First-principles data

With HSE06, we obtain for a (001) film of La2Au4Ag3 (about 7 Å thick (on the ordered crystal's own axes), with Cu for the outermost Au) a calculated electronic band gap of 0.00 eV.
Calculations on ZnTeMoO6 (space group P2_12_12) with TM (remark: doubtful: it includes the strain energy of another functional's geometry) yield a ΔHf of -1.60 eV per atom.